{"compound": "rhombohedral BaNiO8S2", "space_group": "R-3, rhombohedral", "method": "BLYP", "largest spin moment on one atom [μB]": 1.647}
{"compound": "rhombohedral F3K3O3Te", "space_group": "R3, rhombohedral", "method": "DFT-r2SCAN", "bulk modulus [GPa]": 38}